Calculated properties

crystal; symmetry; functional; remark; enthalpy of mixing ΔH_mix from the Immm end members La3Pd2Ge2 and La3Pt2Ge2 [meV atom⁻¹]
PtPdLa3Ge2; C2/c, #15; SG4; doubtful: it includes the strain energy of another functional's geometry; 0.221